CoSi (P213), Br trapped at a vacancy of Si, Br next to 7 Co and 6 Si by DFT (r2SCAN) -> shortest Br-Co interatomic distance 2.31 Å, shortest Br-Si interatomic distance 2.79 Å, off-center displacement of Br from the vacancy at the nearest ideal Si site 0.10 Å